- trigonal As2 Cl9 Cs3 (P-3m1, #164), n-type conduction: r2SCAN + spin-orbit coupling maximum PF/τ at 300 K 15 ×10¹⁰ W/(m K² s), maximum PF/τ at 600 K 26 ×10¹⁰ W/(m K² s), maximum PF/τ at 900 K 31 ×10¹⁰ W/(m K² s)
- tetragonal Ni1 Ru1 Sn2 Ta2 (I-42d, #122), p-type transport: r2SCAN + spin-orbit coupling (remark: The undoped crystal's own electrons and holes change the coefficient by 10 μV/K or more up to 10¹⁹ per cm³ at 600 K and up to 10²⁰ at 900 K, and the second set's often at heavier doping and lower temperature too. Those values, of which some even have their sign reversed, hang on the gap, and on giving electrons and holes the same relaxation time. HSE06 gives these bands a gap of 0.64 eV) maximum PF/τ at 300 K 13 ×10¹⁰ W/(m K² s), maximum PF/τ at 600 K 30 ×10¹⁰ W/(m K² s), maximum PF/τ at 900 K 44 ×10¹⁰ W/(m K² s)